AlCr<sub>8</sub>Ta<sub>3</sub> in P3m1 / DFT-r2SCAN / bulk modulus: 244 GPa
MnCu<sub>2</sub>Te<sub>3</sub> in Imm2 / DFT-r2SCAN / bulk modulus: 52 GPa
GaCoFe<sub>14</sub> in Cmmm / DFT-r2SCAN / bulk modulus: 176 GPa
SnPd<sub>2</sub>Se<sub>3</sub> in P-3m1 / DFT-r2SCAN / bulk modulus: 61 GPa
ZnMn2O4 in I41/amd / DFT-r2SCAN / bulk modulus: 157 GPa [measured: bulk modulus 197 GPa]
HfSiS in P4/nmm / r²SCAN+rVV10 / bulk modulus: 145 GPa
NbHf<sub>2</sub>C<sub>3</sub> in Immm / DFT-r2SCAN / bulk modulus: 269 GPa
rhombohedral CsMoBr₆ in R3̄m, No. 166 / r²SCAN+U+rVV10 / bulk modulus: 16 GPa
Nb<sub>4</sub>RbHO<sub>5</sub> in P4/mmm / DFT-r2SCAN / bulk modulus: 148 GPa
InScS<sub>3</sub> in Cmc2<sub>1</sub> / DFT-r2SCAN / bulk modulus: 29 GPa
TaYGe in P4/nmm / DFT-r2SCAN / bulk modulus: 112 GPa
Hf<sub>2</sub>C in R-3m / DFT-r2SCAN / bulk modulus: 141 GPa
CoTc<sub>2</sub> in Cmcm / DFT-r2SCAN / bulk modulus: 254 GPa
Cu<sub>2</sub>CaSi in P6<sub>3</sub>/mmc / DFT-r2SCAN / bulk modulus: 74 GPa
ordered HgSe<sub>0.8</sub>S<sub>0.2</sub> in P3m1 / r²SCAN+rVV10 / bulk modulus: 54 GPa
GaSbTe in Pnma / r²SCAN+rVV10 / bulk modulus: 29 GPa
Ti4Ni2As3 in Amm2 / r²SCAN+rVV10 / bulk modulus: 169 GPa
2H-YCuO2 in P63/mmc / DFT-r2SCAN / bulk modulus: 128 GPa
Cu<sub>3</sub>ErS<sub>3</sub> in R-3 / DFT-r2SCAN / bulk modulus: 86 GPa
Cu<sub>4</sub>Gd<sub>3</sub>P<sub>4</sub>O<sub>2</sub> in I4/mmm / r²SCAN+U / bulk modulus: 104 GPa
Zn<sub>2</sub>Pd<sub>5</sub>P in Pbam / DFT-r2SCAN / bulk modulus: 152 GPa
SrLiSb<sub>2</sub> in Pnma / r²SCAN+rVV10 / bulk modulus: 34 GPa
LuNaO<sub>2</sub> in R-3m / DFT-r2SCAN / bulk modulus: 98 GPa
inverse spinel MgGa2O4 in Imma / r²SCAN+rVV10 / bulk modulus: 200 GPa [measured: MgGa2O4 (spinel, Fd-3m): bulk modulus 192 GPa (derived from measured elastic constants)]